CaSb2Te4(0001) slab (R-3m)
functional: r2SCAN+rVV10
surface energy: 0.15 J/m²

Mg9Zn2GaSe12 (Cm), (100) surface
functional: DFT-r2SCAN
surface energy: 0.45 J/m²

Cd7Mg8AgTe16(100) slab (Pm)
functional: DFT-r2SCAN
surface energy: 0.25 J/m²

InNi2Nd2(112) slab (I4_1/amd), nonmagnetic calculation
functional: DFT-r2SCAN
surface energy: 1.06 J/m²

Zn3Ni8Si13(331) slab (F-43m), nonmagnetic calculation
functional: DFT-r2SCAN
surface energy: 1.52 J/m²

Ir2SnSb (P-6m2), (21-30) surface
functional: DFT-r2SCAN
surface energy: 1.42 J/m²

ZnFe5B2(112) slab (I4/mcm)
functional: DFT-r2SCAN
surface energy: 2.26 J/m²

MnBrCl(001) slab (Pmmn)
functional: r2SCAN+rVV10
surface energy: 0.11 J/m²

Pb5Hg7Ag2Nb2S4(001) slab (Pm)
functional: DFT-r2SCAN
surface energy: 0.06 J/m²

TaBiLi6O8(10-1) slab (P2)
functional: DFT-r2SCAN
surface energy: 0.83 J/m²

Al3NbZrSc(02-21) slab (R3m)
functional: DFT-r2SCAN
surface energy: 1.78 J/m²

AuNb2N(010) slab (Cmcm)
functional: DFT-r2SCAN
surface energy: 1.74 J/m²